Computed values

| compound | symmetry | case | theory | result |
|---|---|---|---|---|
| triclinic C10H6Te2 | No. 2 | -1.2% biaxial strain in the (001) plane | HSE06+D3 | maximum first-shell bond length around hydrogen 1.084 Å |
| monoclinic Sr2SnH8 | No. 12 | +1% biaxial strain in the (001) plane | DFT-HSE06 | maximum first-shell bond length around hydrogen 2.426 Å; strain along the (001) plane normal -0.510 % |